Calculated properties

DFT (PBEsol) run on SrB₂S₄ [R3̄, No. 148], P_S center (2-fold site), substituted fraction x = 1/24 finished: net spin magnetisation per cell = 1 μ_B, maximum local spin moment = 0.196 μ_B
rVV10 run on ReOCl₄ [I4, No. 79], N_O center, substituted fraction x = 1/5 (remark: doubtful: the moment doesn't fit the electron count, so bands are partly filled on this k-mesh) finished: net spin magnetisation per cell = 3.825 μ_B, maximum local spin moment = 0.378 μ_B
r2SCAN+D3(BJ) run on LiZn2GaO4 [I-42m], neutral Zn vacancy, 32-atom cell finished: net spin magnetisation per cell = 2 μ_B, maximum local spin moment = 0.418 μ_B
DFT (r2SCAN) run on In₇NAs₆ [R3m, No. 160], Va_In⁰ center (site 2 of 7), cell size N_atoms = 42 (remark: doubtful: the moment doesn't fit the electron count, so bands are partly filled on this k-mesh) finished: net spin magnetisation per cell = 2.75 μ_B, maximum local spin moment = 0.712 μ_B
DFT (PBEsol) run on HMnNiO₃ [Cmc2₁, No. 36], Au_Mn center, substituted fraction x = 1/4 finished: net spin magnetisation per cell = 4 μ_B, maximum local spin moment = 3.190 μ_B
DFT-LDA run on indium phosphide, Ta_In center, substituted fraction x = 1/16 finished: net spin magnetisation per cell = 1.926 μ_B, maximum local spin moment = 0.869 μ_B
DFT (r2SCAN) run on ScAl4N5 [I-4m2], neutral Al interstitial, 50-atom cell finished: net spin magnetisation per cell = 1 μ_B, maximum local spin moment = 0.219 μ_B
DFT (r2SCAN) run on kagome-staircase nickel orthovanadate, N_O center (site 2 of 3), substituted fraction x = 1/16 finished: net spin magnetisation per cell = 11 μ_B, maximum local spin moment = 1.631 μ_B
DFT (r2SCAN) run on AgAlGeO4 [I-4], Pb substituting for Al, 1 in 5 finished: net spin magnetisation per cell = 1 μ_B, maximum local spin moment = 0.147 μ_B
DFT (PBEsol) run on RbCuMnTe₂ [Imm2, No. 44], Va_Mn⁰ center, cell size N_atoms = 30 (remark: doubtful: it relaxed to a cell whose proportions differ from the given one's by over 8%) finished: net spin magnetisation per cell = 3.248 μ_B, maximum local spin moment = 3.810 μ_B
DFT-LDA run on B3 beryllium selenide, Ir_Be center, substituted fraction x = 1/27 (remark: doubtful) finished: net spin magnetisation per cell = 0.000 μ_B, maximum local spin moment = 0.001 μ_B
r2SCAN+rVV10 run on CuSnBiSe₃ [P2₁/m, No. 11], Va_Sn⁰ center, cell size N_atoms = 24 (remark: doubtful) finished: net spin magnetisation per cell = 0.444 μ_B, maximum local spin moment = 0.059 μ_B
DFT (PBEsol) run on K₂NaTa₃O₉ [P3̄m1, No. 164], Va_Ta⁰ center (site 1 of 2), cell size N_atoms = 45 finished: net spin magnetisation per cell = 1 μ_B, maximum local spin moment = 0.141 μ_B
DFT (r2SCAN) run on YHBrI, Va_H⁰ center in a sheet, cell size N_atoms = 36 finished: net spin magnetisation per cell = 1 μ_B
HSEsol run on LaCu₂O₄ [I4₁/a, No. 88], Va_La⁰ center, cell size N_atoms = 28 finished: net spin magnetisation per cell = 1 μ_B, maximum local spin moment = 0.288 μ_B
r2SCAN+D3(BJ) run on LiAg₂BiCl₆ [R3, No. 146], Va_Ag⁰ center (site 2 of 2), cell size N_atoms = 30 finished: net spin magnetisation per cell = 1 μ_B, maximum local spin moment = 0.148 μ_B